DFT results

Within PBE+U, FeLa₂BiO₆ (space group R3̄, No. 148) (+1.6% [11̄00] uniaxial strain) is found to have a largest atomic spin magnetic moment of 4.335 Bohr magnetons. Within DFT (PBE), CoZn5O6 (space group P3m1) (+2% biaxial strain in the (0001) plane, other dimensions held) is found to have a largest atomic spin magnetic moment of 2.670 Bohr magnetons.